First-principles data

rutile TiO<sub>2</sub> [P4<sub>2</sub>/mnm, #136] by LAK -> calculated lowest direct bandgap 2.373 eV [measured: smallest direct gap = 3.2 eV (rutile)]